CoCp(CO)2 adsorbed on bare C54-TiSi2(001), coverage 0.64 per nm², intact; r²SCAN+rVV10 (remark: the thin slab distorts; the surface is metastable, as it has a lower form; at best metastable, as a reacted form is lower in r2SCAN+rVV10; a bond of the surface opens); largest change in C-O bond length on adsorption 0.339 Å; largest change in Co-C bond length on adsorption 0.242 Å; largest change in C-C bond length on adsorption 0.012 Å